Simulation summary

Compound  Space group  Case  Theory  Remark  Result
FeKSe3  R-3m  -  TASK  -  largest local spin magnetic moment μ_spin 2.926 μ_B
VTiHfS6  P3m1  -  rev-vdW-DF2  -  largest local spin magnetic moment μ_spin 1.064 μ_B
Ra2LaOsO6  Fm-3m  +2% biaxial strain in the (001) plane  r²SCAN  -  largest local spin magnetic moment μ_spin 2.151 μ_B; median optical excitation energy 7.338 eV; E_strain 10.66 meV/atom; mean in-plane normal stress in the tension-positive convention 5.239 GPa
MnRb2CsO4  I-42m  at 1 gigapascals  DFT-LDA  -  largest local spin magnetic moment μ_spin 1.528 μ_B
PuF3  P63/mmc  +2.4% uniaxial strain along [11-20]  HSE  -  largest local spin magnetic moment μ_spin 4.451 μ_B
MnAg2SiSe4  I-4  -  HSE  -  largest local spin magnetic moment μ_spin 4.463 μ_B
InCoMn2N  P4/mmm  -  sX-LDA  -  largest local spin magnetic moment μ_spin 4.162 μ_B
CrTi2N3  I4/mmm  -  HSE  -  largest local spin magnetic moment μ_spin 2.629 μ_B
H4MnO2F2  C2/m  -  HSE12s  -  largest local spin magnetic moment μ_spin 4.672 μ_B; median optical excitation energy 17.40 eV
W2TiVO8  Cmmm  -  HISS  not the ground state  largest local spin magnetic moment μ_spin 1.616 μ_B
Pb2FeBiO6  Fm-3m  -  LDA+U  -  largest local spin magnetic moment μ_spin 4.131 μ_B
Pb2MnWO6  C2/m  -  WC  -  largest local spin magnetic moment μ_spin 4.413 μ_B